Task: estimate the r2SCAN+D3(BJ) result for magnesium dibromide (MgBr₂) [R-3m, No. 166].
Answer: energy of formation -1.9 eV/atom
As measured, MgBr2 (hexagonal, P-3m1) has a formation enthalpy of -524.3 kJ/mol (298 K).

Q: What does DFT (r2SCAN) give for Sn₂AgCuSc₂S₆ [Cm, No. 8] (+1% uniaxial strain along [100])?
A: The energy relative to the unstrained cell is 0.275 meV/atom and the uniaxial stress, positive in tension is 0.407 GPa.

Task: estimate the SevenNet-0 (machine-learned potential) result for RhCoTa [C2/m, No. 12].
Answer: volume 14 Å³/atom

Task: estimate the DFT-PBEsol result for NiPd₂RuGe₂ [P-4m2, No. 115] (+1% uniaxial strain along [001]).
Answer: volume 14 Å³/atom

Q: What does SevenNet-l3i5 (machine-learned potential) give for ordered GeS₀.₆Te₀.₄ [C2/m, No. 12]?
A: The volume is 23 Å³/atom.

Q: What does DFT (r2SCAN) give for KO₂Cl [Cmcm, No. 63] (remark: doubtful: two programs disagree under PBEsol)?
A: The lowest optical phonon at the zone centre (negative if imaginary) is -30.82 cm⁻¹.

Q: What does DFT (LDA) give for AlGa₂InSb₄ [C2/m, No. 12]?
A: The volume is 24 Å³/atom.

Task: estimate the DFT (r2SCAN) result for Pt₂Co₃Gd [P6/mmm, No. 191].
Answer: volume 16 Å³/atom

Task: estimate the HSE06+BSE result for Ba2BiTaO6 [R-3].
Answer: refractive index at 589 nm with excitons 2.452

Task: estimate the hybrid DFT (HSE06) result for Ga₄P₂AsSb [P-4m2, No. 115].
Answer: theoretical band gap 1.3 eV

Task: estimate the DFT-PBEsol result for TaSi [Pnma] (+0.5% uniaxial strain along [001]).
Answer: volume 15 Å³/atom

Q: What does SCAN give for Al₄N₃P [I-42m, No. 121]?
A: The theoretical band gap is 1.4 eV.

Task: estimate the SevenNet-0 (machine-learned potential) result for Au₅Lu [F-43m, No. 216].
Answer: lowest optical phonon at the zone centre (negative if imaginary) -44.45 cm⁻¹

Task: estimate the hybrid DFT (HSE06) result for ordered PbS₀.₅Se₀.₅ [P-4m2, No. 115] (remark: doubtful).
Answer: mean electron mass 0.48 m_e

Q: What does hybrid DFT (HSE06) give for GaPtBa₂ [R3m, No. 160]?
A: The lowest optical phonon at the zone centre (negative if imaginary) is 42.27 cm⁻¹.

Task: estimate the hybrid DFT (HSE06) result for CaCuO2 [P4/mmm] (+1.6% biaxial strain in the (110) plane).
Answer: density of states within about 0.2 eV of the Fermi level 0.140 states/eV per atom

Task: estimate the GLLB-SC result for MgLiAs [F-43m, No. 216].
Answer: theoretical smallest direct gap 3.207 eV

Task: estimate the DFT-PBEsol result for Ga₂Ta₃ [P4/mbm, No. 127].
Answer: density 13.98 g/cm³, mean distance to the nearest neighbour 2.548 Å, lattice constant a 6.830 Å, lattice constant c 3.475 Å and mean distance from the Ga site to its first shell of neighbours 2.432 Å

Q: What does AM05 give for In₂AlSe₂P₂ [C2/m, No. 12]?
A: The theoretical band gap is 0.0 eV.

Q: What does PET-OMat-S (machine-learned potential) give for KBaSb [P4/nmm]?
A: The volume is 50 Å³/atom.

Task: estimate the DFT (r2SCAN) result for ZnMg₄S₂Se₃ [Imm2, No. 44] (-0.75% biaxial strain in the (001) plane).
Answer: lowest optical phonon at the zone centre (negative if imaginary) 50.72 cm⁻¹, mean electronic relative permittivity 4.391 and long-wavelength refractive index (mean over directions) 2.095

Q: What does HISS give for AgCu₃Cs₄ [Pmm2, No. 25] (-1% biaxial strain in the (001) plane)?
A: The volume is 43 Å³/atom.

Q: What does hybrid DFT (HSE06) give for Sn₂Te₃ [C2/m, No. 12]?
A: The theoretical band gap is 0.0 eV.

Task: estimate the WC result for Ba₂CN₂Cl₂ [C2/m, No. 12].
Answer: volume 24 Å³/atom